First-principles data

Ir-Zn-In compound IrZnIn$_{2}$ in #136, temperature: 600, bands: hse06, carriers: holes, doping: 19 by strained cells' levels (r²SCAN, without spin-orbit coupling) => hole deformation potential 1.8 eV
CuAg$_{3}$Si$_{2}$Te$_{6}$ in #1 by strained cells' levels (r²SCAN, without spin-orbit coupling) => hole deformation potential 2.2 eV
kesterite-type ZnCu$_{2}$SiTe$_{4}$, temperature: 600, bands: hse06, carriers: holes, doping: 19 by strained cells' levels (r²SCAN, without spin-orbit coupling) => hole deformation potential 2.0 eV
NaSb5Te8 in P2/m, temperature: 600, bands: hse06, carriers: holes, doping: 19 by strained cells' levels (r²SCAN, without spin-orbit coupling) => hole deformation potential 3.9 eV
lutetium copper zinc arsenide (LuCuZnAs$_{2}$) in #156, temperature: 900, bands: hse06, carriers: holes, doping: 19 by strained cells' levels (r²SCAN, without spin-orbit coupling) => hole deformation potential 2.2 eV
BaCeAs2 in Fd-3m, temperature: 600, bands: hse06, carriers: holes, doping: 19 by strained cells' levels (r²SCAN, without spin-orbit coupling) => hole deformation potential 1.6 eV
half-Heusler SnCoTa in #216, temperature: 900, bands: hse06, carriers: holes, doping: 19 by strained cells' levels (r²SCAN, without spin-orbit coupling) => hole deformation potential 1.4 eV
Ca-Sn-Bi compound Ca$_{7}$Sn$_{2}$Bi$_{2}$ in #166, temperature: 900, bands: hse06, carriers: holes, doping: 19 by strained cells' levels (r²SCAN, without spin-orbit coupling) => hole deformation potential 2.3 eV
AuAsTe in #15, temperature: 600, bands: hse06, carriers: holes, doping: 19 by strained cells' levels (r²SCAN, without spin-orbit coupling) => hole deformation potential 1.9 eV
cadmium arsenide (CdAs$_{4}$) in #92, temperature: 300, bands: hse06, carriers: holes, doping: 19 by strained cells' levels (r²SCAN, without spin-orbit coupling) => hole deformation potential 1.6 eV
copper antimony ditelluride in #62, temperature: 600, bands: hse06, carriers: holes, doping: 19 by strained cells' levels (r²SCAN, without spin-orbit coupling) => hole deformation potential 1.5 eV
bismuth tantalum telluride (Bi$_{2}$Ta$_{3}$Te$_{5}$) in #217, temperature: 600, bands: hse06, carriers: holes, doping: 19 by strained cells' levels (r²SCAN, without spin-orbit coupling) => hole deformation potential 1.8 eV